a learned potential, on slabs that it relaxed and DFT didn't gives BePt₂Ba₂I₂ (I4/mmm) a mean surface energy γ of the equilibrium morphology (slabs relaxed by ML force field, not by DFT) of 0.29 J/m², an area fraction of the dominant facet family in the Wulff shape (MLIP-relaxed slabs, no DFT relaxation) of 71 %, a Wulff shape flatness (MLIP-relaxed slabs, no DFT relaxation) of 4.79, an equilibrium crystal shape (ECS) elongation from MLFF-relaxed slabs without DFT relaxation of 1 and a sphericity Ψ of the Wulff construction from slabs optimized with a machine-learned interatomic potential and not with DFT of 0.63.
a learned potential, on slabs that it relaxed and DFT didn't predicts that CuSnF6 (P-1) has a mean surface energy γ of the equilibrium morphology (slabs relaxed by ML force field, not by DFT) of 0.32 J/m², an area fraction of the dominant facet family in the Wulff shape (MLIP-relaxed slabs, no DFT relaxation) of 37 %, a Wulff shape flatness (MLIP-relaxed slabs, no DFT relaxation) of 1.16, an equilibrium crystal shape (ECS) elongation from MLFF-relaxed slabs without DFT relaxation of 1.09 and a sphericity Ψ of the Wulff construction from slabs optimized with a machine-learned interatomic potential and not with DFT of 0.80.
a learned potential, on slabs that it relaxed and DFT didn't gives LaTi3SnBi3 (Fmmm) a mean surface energy γ of the equilibrium morphology (slabs relaxed by ML force field, not by DFT) of 0.90 J/m², an area fraction of the dominant facet family in the Wulff shape (MLIP-relaxed slabs, no DFT relaxation) of 45 %, a Wulff shape flatness (MLIP-relaxed slabs, no DFT relaxation) of 1.96, an equilibrium crystal shape (ECS) elongation from MLFF-relaxed slabs without DFT relaxation of 1.01 and a sphericity Ψ of the Wulff construction from slabs optimized with a machine-learned interatomic potential and not with DFT of 0.86.
a learned potential, on slabs that it relaxed and DFT didn't predicts that Os₂EuP₂ (I4/mmm) (face: (0 0 1)) has a mean surface energy γ of the equilibrium morphology (slabs relaxed by ML force field, not by DFT) of 1.55 J/m², an area fraction of the dominant facet family in the Wulff shape (MLIP-relaxed slabs, no DFT relaxation) of 24 %, a Wulff shape flatness (MLIP-relaxed slabs, no DFT relaxation) of 1.8, an equilibrium crystal shape (ECS) elongation from MLFF-relaxed slabs without DFT relaxation of 1, a sphericity Ψ of the Wulff construction from slabs optimized with a machine-learned interatomic potential and not with DFT of 0.91 and a proportion of the equilibrium habit covered by {001} faces, based on MLP-relaxed slabs without DFT re-relaxation of 24 %.